Relaxed structures from a DFT study of one W atom on free-standing monolayer 1H-MoS2 with one S vacancy in the upper face, at 6% biaxial tension

They can include metastable forms and reference structures, such as a clean host or a free molecule. Learned potentials proposed many of the starting structures, and made any amorphous part.

A slab (Mo27S53), relaxed in r2SCAN+rVV10:
80
Lattice="15.1323 8.7367 0 -15.1323 8.7367 0 0 0 17" pbc="T T F"
S -5.045 2.911 6.981
S -1.688 2.906 6.999
S 1.697 2.93 7
S -10.059 5.806 6.984
S -6.71 5.817 6.971
S -3.359 5.834 6.974
S 0.004 5.822 6.993
S 3.377 5.84 6.977
S 6.733 5.819 6.976
S -11.738 8.735 7.003
S -8.375 8.726 6.975
S -5.034 8.729 6.973
S -1.674 8.731 6.976
S 1.689 8.731 6.977
S 5.055 8.73 6.973
S 8.4 8.727 6.974
S 11.771 8.743 6.999
S -10.075 11.648 6.992
S -6.718 11.643 6.977
S -3.37 11.627 6.977
S 0.006 11.636 6.992
S 3.386 11.625 6.975
S 6.739 11.637 6.971
S -1.69 14.537 7
S 1.697 14.533 7.003
S -5.041 14.557 6.993
Mo -6.722 3.88 8.476
Mo -3.37 3.907 8.48
Mo 0 3.887 8.492
Mo 3.379 3.92 8.488
Mo -11.73 6.771 8.481
Mo -8.376 6.785 8.478
Mo -5.036 6.792 8.476
Mo -1.681 6.8 8.482
Mo 1.696 6.802 8.483
Mo 5.057 6.797 8.478
Mo 8.402 6.791 8.482
Mo 11.765 6.792 8.492
Mo -10.038 9.691 8.484
Mo -6.708 9.7 8.477
Mo -3.359 9.694 8.478
Mo 0.007 9.694 8.481
Mo 3.377 9.694 8.477
Mo 6.731 9.7 8.476
Mo 10.063 9.699 8.48
Mo -8.393 12.618 8.481
Mo -5.044 12.602 8.483
Mo -1.706 12.585 8.488
Mo 1.72 12.583 8.484
Mo 5.067 12.597 8.478
Mo -1.808 1.043 8.55
Mo 1.859 1.081 8.566
Mo -0.007 15.321 8.566
S -15.112 8.724 9.661
S -5.053 2.916 9.974
S -1.711 2.963 10.017
S 1.718 2.994 10.029
S -10.051 5.802 9.973
S -6.71 5.816 9.98
S -3.364 5.839 9.985
S 0.005 5.835 9.98
S 6.731 5.82 9.983
S 3.381 5.851 9.988
S -11.672 8.703 10.012
S -8.366 8.723 9.985
S -5.035 8.727 9.98
S -1.676 8.732 9.983
S 1.692 8.734 9.982
S 5.056 8.732 9.98
S 8.393 8.729 9.985
S 11.71 8.735 10.017
S -6.719 11.64 9.982
S -3.378 11.617 9.988
S 0.008 11.625 9.978
S 3.394 11.618 9.985
S 6.739 11.638 9.98
S -10.065 11.652 9.978
S -5.052 14.55 9.979
S -1.735 14.486 10.029
S 1.758 14.492 10.012
